hexagonal Nb3SeI7 (space group P6_3mc), P = 2 GPa; B3LYP; calculated band gap: 1.70 eV
In4HfZrSi2O14 (space group Cm), on the lattice of Y4HfZrSi2O14; HSEsol; calculated band gap: 4.18 eV